DFT results

Calculations on the amorphous Dy0.9Zr0.1O1.55/GaN interface with dielectric-dependent PBE0 (remark: a learned potential made the glass; 4f levels left out) yield a calculated insulator band gap of 5.340 eV.
With r2SCAN with HSE06 band edges, we obtain for TaSi2 in contact with Si(111), with Sb segregated at the interface (remark: this method failed its lab check) an n-SBH of 0.36 eV and a p-SBH of 0.76 eV.
Calculations on Au2Bi in contact with 3C-SiC(110) with r2SCAN with HSE06 band edges (remark: this method failed its lab check) yield an n-SBH of 0.44 eV and a p-SBH of 1.78 eV.
Calculations on the GaAs/Ge(001) heterojunction with Be replacing an interfacial Ge atom (impurity sheet density 1.55×10¹⁴ cm⁻²) with r2SCAN meta-GGA yield a ΔE vs. main interface site (Ge site, Ge interior) of 0.56 eV, a relative energy (Ge site in the 7th atomic layer of Ge vs. main interface site) of 0.57 eV, a solute energy relative to the main interface site (Ge site, third atomic layer on the Ge side) of 0.69 eV, a dopant energy on the Ge lattice site in the second Ge atomic layer from the interface, relative to the primary interface site of 0.71 eV and an energy difference ΔE for Ge-site substitution in the first Ge atomic layer, measured from the main interface site of 0.00 eV.
With r2SCAN with hybrid band edges, we obtain for the amorphous Sc0.8Zr0.2O1.6/4H-SiC interface (remark: a learned potential made the glass; this method failed a lab check: barrier for electrons) a conduction band offset (CBO, Sc0.8Zr0.2O1.6 relative to 4H-SiC) of 0.428 eV.
With r2SCAN with HSE06 band edges, we obtain for Hf5Si3 in contact with 6H-SiC(0001) (remark: this method failed its lab check) an n-SBH of 0.70 eV and a p-SBH of 2.21 eV.
Calculations on InSe(0001) [P63/mmc]/SrSiO3(11-1) with r2SCAN+rVV10 yield a separation work of 0.26 J/m², a shortest interatomic distance across the interface of 2.23 Å and an interfacial dipole shift of 0.27 eV.
With r2SCAN+rVV10, we obtain for P42/mnm MoO2(100) on P6/mmm NbAu2(10-10) a separation work of 3.14 J/m², a shortest interatomic distance across the interface of 1.98 Å and a work function difference (MoO2 minus NbAu2) of 2.15 eV.
With r2SCAN meta-GGA, we obtain for Co3Zr on amorphous HfO2 (remark: a learned potential made the glass; this method failed a lab check: effective work function on HfO₂) an effective gate work function φ_m,eff of 3.834 eV.
Calculations on W5Si3(110)/hexagonal CuI(11-20) with r2SCAN+rVV10 yield a shortest interatomic distance across the interface of 2.31 Å and an interfacial dipole shift of 0.67 eV.
With r2SCAN+rVV10, we obtain for Tb(0001)/Pd2B(110) a separation work of 3.37 J/m², a shortest interatomic distance across the interface of 2.76 Å and a work function difference (Tb minus Pd2B) of -0.97 eV.
Calculations on Ni3B in contact with Ga2AsP(001) with r2SCAN meta-GGA yield a specific interface energy γ_i of 1.11 J/m².
Calculations on Nb3Ir in contact with Si(111) with r2SCAN with HSE06 band edges (remark: this method failed its lab check) yield an n-SBH of 0.31 eV and a p-SBH of 0.81 eV.
Calculations on Fm-3m Co2MnSi(110) on Fddd Sc2Te3(001) with r2SCAN+rVV10 yield a shortest interatomic distance across the interface of 2.56 Å and an interfacial dipole shift of 0.18 eV.
With r2SCAN meta-GGA, we obtain for PdCu3 in contact with CdSe(000-1) a specific interface energy γ_i of 0.76 J/m².
Calculations on amorphous LaPO4 on GaN with dielectric-dependent PBE0 (remark: a learned potential made the glass) yield a calculated insulator band gap of 7.495 eV.
Calculations on the Ir3Zr/amorphous HfO2 interface with r2SCAN with HSE06 band edges (remark: a learned potential made the glass; doubtful) yield a p-SBH of 3.492 eV.
With r2SCAN+rVV10 with HSE06 band edges, we obtain for Th(100) on top of cubic C(100) (remark: this method failed a lab check: a barrier's change between two metals on one substrate) an n-SBH of 4.14 eV and a p-SBH of 1.17 eV.
With r2SCAN+rVV10 with HSE06 band edges, we obtain for Fd-3m MgCu2(111) on P-3m1 Ba5Ta4O15(0001) (remark: this method failed a lab check: a barrier's change between two metals on one substrate) an n-SBH of 0.20 eV and a p-SBH of 4.15 eV.
With HSE06 with spin–orbit coupling, we obtain for the Ge0.96875Si0.03125/Sn0.125Ge0.875 heterojunction, (001) orientation, at the in-plane lattice constant of Sn0.125Ge0.875 a conduction band offset (Sn0.125Ge0.875 relative to Ge0.96875Si0.03125) of -0.162 eV, a valence band offset (Ge0.96875Si0.03125 relative to Sn0.125Ge0.875) of -0.035 eV, a calculated band gap of Ge0.96875Si0.03125 of 0.464 eV and a calculated band gap of Sn0.125Ge0.875 of 0.268 eV.
With r2SCAN+rVV10 with HSE06 band edges, we obtain for a film of Mg2Si(111) on Sb2Se3(100) a valence band offset (Mg2Si relative to Sb2Se3) of 0.92 eV and a conduction band offset (Mg2Si relative to Sb2Se3) of 0.12 eV.
With r2SCAN meta-GGA, we obtain for Cu in an hcp Co matrix (T = 600 K) a ΔG_seg (bulk → GB) of -0.016 eV, a lowest site segregation energy ΔE_seg of -0.033 eV and a solute relaxation volume of 1.221 Å3.
Calculations on LaIr5 on diamond(001) with r2SCAN meta-GGA yield a specific interface energy γ_i of 3.32 J/m².
Calculations on a film of TiAl(101) on ZrO2(110) (polar orthorhombic hafnia structure) with r2SCAN+rVV10 yield an interfacial separation of 1.09 Å.
Calculations on NbRh in contact with Si(110) with r2SCAN with HSE06 band edges (remark: this method failed its lab check) yield an n-SBH of 0.59 eV and a p-SBH of 0.52 eV.
Calculations on the crystalline Zr3MoN4/amorphous Al2O3 interface with r2SCAN meta-GGA (remark: a learned potential made the glass; this method failed its lab check) yield an effective gate work function φ_m,eff of 3.020 eV.
Calculations on Ca2Nb2O7(110)/ferroelectric orthorhombic ZrO2(110) with r2SCAN+rVV10 yield a separation work of 1.68 J/m², a shortest interatomic distance across the interface of 1.87 Å and an interfacial dipole shift of 0.03 eV.
Calculations on PdSn3 in contact with InGaAs2(001) with r2SCAN with HSE06 band edges (remark: this method failed its lab check) yield an n-SBH of 0.10 eV and a p-SBH of 0.42 eV.
Calculations on interfacial arsenic impurity on silicon lattice sites, WSi2(110) on Si(111) (impurity sheet density 1.95×10¹⁴ cm⁻²) with HSE06 hybrid DFT (remark: an idealized interface; the same calculation in r2SCAN failed its lab check) yield a Schottky barrier height for electrons of 0.11 eV and a hole barrier height of 1.05 eV.
Calculations on ZnAl2S4(111)/MoO3(100) with r2SCAN+rVV10 yield a separation work of 0.71 J/m², a shortest interatomic distance across the interface of 1.82 Å and an interfacial dipole shift of -1.19 eV.
With r2SCAN+rVV10, we obtain for Ir(100)/TbTe(100) a separation work of 3.35 J/m², a shortest interatomic distance across the interface of 2.63 Å and a work function difference (Ir minus TbTe) of 2.41 eV.
With r2SCAN with HSE06's opening, we obtain for a-SiO2/largely crystalline HfO2 with a mixed BaO_x–PaO_x layer (50% Ba, 50% Pa) (remark: a learned potential made the glass) a calculated E_g(slab) of 4.246 eV.